Simulation summary

Fe$_{13}$Ni$_{3}$ (P4/mmm, #123); PBE; N(E) within ~0.4 eV of E$_{F}$: 0.992 states/eV per atom; spin polarisation in the vicinity of the Fermi level: -37.68 %; largest local magnetic moment (spin contribution): 2.627 μ_B
W$_{6}$ZnSiSe$_{6}$ (P$\bar{6}$, #174), pressure: 6 GPa; GFN1-xTB (tight binding); N(E) within ~0.4 eV of E$_{F}$: 0.237 states/eV per atom
SnPb$_{5}$C$_{4}$Ge$_{2}$ (P3m1, #156); PBE; N(E) within ~0.4 eV of E$_{F}$: 0.268 states/eV per atom
SrEu (Cmmm), +1.5% shear strain between [010] and [001]; r2SCAN; N(E) within ~0.4 eV of E$_{F}$: 1.478 states/eV per atom; largest local magnetic moment (spin contribution): 7.296 μ_B
Si7C4Ge3 (R3m), at 1.5 GPa; LDA; N(E) within ~0.4 eV of E$_{F}$: 0.238 states/eV per atom
Ta$_{2}$TiMoS$_{8}$ (Pmm2, #25), (010)-plane biaxial strain: +1%, cell clamped out of plane; rev-vdW-DF2; N(E) within ~0.4 eV of E$_{F}$: 0.634 states/eV per atom; ΔE vs. the undeformed cell: 2.568 meV atom⁻¹; average of the two in-plane principal stresses (tension taken as positive): 2.312 GPa
Nb$_{6}$WC$_{2}$N$_{5}$ (P3m1, #156), (0001) in-plane biaxial strain of +1%; LAK; N(E) within ~0.4 eV of E$_{F}$: 0.278 states/eV per atom
InCuO (Aem2, #39), uniaxially strained by -1.5% along [100]; r2SCAN; N(E) within ~0.4 eV of E$_{F}$: 0.159 states/eV per atom
Nb$_{3}$Ru$_{2}$Al$_{7}$ (Fmmm, #69), (100)-plane biaxial strain: -1.5%, cell clamped out of plane; LDA+SOC; N(E) within ~0.4 eV of E$_{F}$: 0.689 states/eV per atom
In$_{5}$Ga$_{2}$Sb$_{7}$ (R3m, #160); PBE (remark: doubtful); N(E) within ~0.4 eV of E$_{F}$: 0.064 states/eV per atom
Fe$_{5}$CoB$_{6}$ (Amm2, #38), (100) in-plane biaxial strain of +3.6%; WC; N(E) within ~0.4 eV of E$_{F}$: 0.706 states/eV per atom; spin polarisation in the vicinity of the Fermi level: -42.15 %; largest local magnetic moment (spin contribution): 1.704 μ_B
Ni4SiGe3 (Pmn21); PBEsol; N(E) within ~0.4 eV of E$_{F}$: 0.299 states/eV per atom
rutile VO$_{2}$ (P4$_{2}$/mnm, #136), without spin polarization; PW91; N(E) within ~0.4 eV of E$_{F}$: 0.820 states/eV per atom; energy relative to the solution obtained from ferromagnetic initial spins: 91.87 meV per V atom
Sn$_{6}$C$_{5}$Ge (P3m1, #156); LDA; N(E) within ~0.4 eV of E$_{F}$: 0.169 states/eV per atom
NbW$_{2}$MoSe$_{8}$ (P$\bar{6}$m2, #187), (0001) in-plane biaxial strain of -1.5%; PBE; N(E) within ~0.4 eV of E$_{F}$: 0.227 states/eV per atom
ordered SnS$_{0.5}$Se$_{1.5}$ (P$\bar{3}$m1, #164), same cell size and shape as W$_{2}$SSe$_{3}$; optB88-vdW (remark: doubtful); N(E) within ~0.4 eV of E$_{F}$: 0.624 states/eV per atom
PbSi$_{5}$Ge$_{4}$C$_{2}$ (Cm, #8); LDA; N(E) within ~0.4 eV of E$_{F}$: 0.114 states/eV per atom
TiMo$_{3}$S$_{8}$ (P$\bar{6}$m2, #187), (0001) in-plane biaxial strain of -3%; PBE (remark: doubtful: the average over energy may be far from the value at the Fermi level itself, and can even change the other way); N(E) within ~0.4 eV of E$_{F}$: 0.136 states/eV per atom
Ti2C (Fd-3m), -2% biaxial strain in the (001) plane; LDA; N(E) within ~0.4 eV of E$_{F}$: 0.556 states/eV per atom
GaAl7As8 (C2/m), -1.5% uniaxial strain along [100]; PBEsol; N(E) within ~0.4 eV of E$_{F}$: 0.229 states/eV per atom; ΔE vs. the undeformed cell: 1.814 meV atom⁻¹; uniaxial stress (tension positive): -2.184 GPa
TiMo$_{3}$S$_{4}$Se$_{4}$ (Pmm2, #25), (010)-plane biaxial strain: +3%, cell clamped out of plane; LDA (remark: doubtful: the average over energy may be far from the value at the Fermi level itself, and can even change the other way); N(E) within ~0.4 eV of E$_{F}$: 0.343 states/eV per atom
Mg$_{10}$TlIn (C2, #5), (001) in-plane biaxial strain of -3.6%; PBEsol; N(E) within ~0.4 eV of E$_{F}$: 0.378 states/eV per atom; average of the two in-plane principal stresses (tension taken as positive): -2.182 GPa
Ti$_{4}$Ni$_{3}$P$_{8}$ (P$\bar{4}$m2, #115); PBE; N(E) within ~0.4 eV of E$_{F}$: 0.464 states/eV per atom
WCo$_{2}$Al (Fm$\bar{3}$m, #225), (111)-layered antiferromagnetic order; SCAN; N(E) within ~0.4 eV of E$_{F}$: 0.724 states/eV per atom; largest local magnetic moment (spin contribution): 1.369 μ_B